Calculated properties

HSE06 predicts that the (11-20) surface of AlSiCN [P3m1] (9.3 Å film) has a mean nearest-neighbour distance of 1.796 angstrom, a separation of the film's two opposite outermost atomic planes of 7.767 angstrom and a closest atom–atom distance of 1.671 angstrom.

HSE06 predicts that the (001) surface of IrAsTe [P213] (9.2 Å film) has a mean nearest-neighbour distance of 2.470 angstrom, a separation of the film's two opposite outermost atomic planes of 7.737 angstrom and a closest atom–atom distance of 2.386 angstrom.

PBEsol gives a film with its surfaces parallel to the (110) planes of AuPd2Ca3 (thickness ≈ 7 Å, Hg substituted for the outermost Au) a mean nearest-neighbour distance of 2.949 angstrom, a geometric thickness (center to center of the outermost atoms) of 5.081 angstrom and a distance from a substituent to the closest unsubstituted atom of the slab of 3.062 angstrom.

HSE06 predicts that the (001) surface of FeSeS [P213] (5.5 Å film) has a mean nearest-neighbour distance of 2.236 angstrom, a separation of the film's two opposite outermost atomic planes of 4.210 angstrom and a closest atom–atom distance of 2.222 angstrom.

r2SCAN gives orthorhombic IrRuLa4(100) surface [Cmmm, no. 65] (film 18.8 angstroms in thickness) a mean nearest-neighbour distance of 2.774 angstrom, a separation of the film's two opposite outermost atomic planes of 17.98 angstrom and a closest atom–atom distance of 2.494 angstrom.

r2SCAN predicts that tetragonal In2La4O(100) surface [I4/mmm, no. 139] (film 4.9 angstroms in thickness) has a mean nearest-neighbour distance of 2.825 angstrom, a separation of the film's two opposite outermost atomic planes of 2.991 angstrom and a closest atom–atom distance of 2.329 angstrom.

r2SCAN gives tetragonal ZnRuSrP(100) surface [P4/nmm, no. 129] (film 11.8 angstroms in thickness) a mean nearest-neighbour distance of 2.566 angstrom, a separation of the film's two opposite outermost atomic planes of 10.29 angstrom and a closest atom–atom distance of 2.277 angstrom.

PBEsol predicts that the (100) surface of DyAgSb2 [P4/nmm] (4.3 Å film) has a mean nearest-neighbour distance of 2.901 angstrom, a separation of the film's two opposite outermost atomic planes of 4.008 angstrom and a closest atom–atom distance of 2.766 angstrom.

r2SCAN predicts that orthorhombic VAgK2Se4(100) surface [Fddd, no. 70] (film 5.9 angstroms in thickness) has a mean nearest-neighbour distance of 2.596 angstrom, a separation of the film's two opposite outermost atomic planes of 8.061 angstrom and a closest atom–atom distance of 2.238 angstrom.

PBEsol predicts that monoclinic MgSe2(010) surface [C2/m, no. 12] (film 8.9 angstroms in thickness) has a mean nearest-neighbour distance of 2.500 angstrom, a separation of the film's two opposite outermost atomic planes of 7.053 angstrom and a closest atom–atom distance of 2.391 angstrom.

r2SCAN gives tetragonal CoRuSc4(100) surface [I422, no. 97] (film 9.4 angstroms in thickness) a mean nearest-neighbour distance of 2.471 angstrom, a separation of the film's two opposite outermost atomic planes of 8.158 angstrom and a closest atom–atom distance of 2.390 angstrom.

r²SCAN+D3(BJ) predicts that a 2D sheet of trigonal Pd2Te2SeS [P3m1, no. 156] (thickness of 2 layers) has a mean nearest-neighbour distance of 2.569 angstrom, a geometric thickness (center to center of the outermost atoms) of 17.45 angstrom and an average interlayer spacing of 9.822 angstrom.